Simulation summary

Calculations on CdIn2SnAs2P2 (Fmm2) with HSE06 (remark: doubtful: it includes the strain energy of another functional's geometry) yield an energy relative to the composition-weighted average of CdIn2SnAs4 and CdIn2SnP4 in their I-42m forms of 5.334 meV per atom.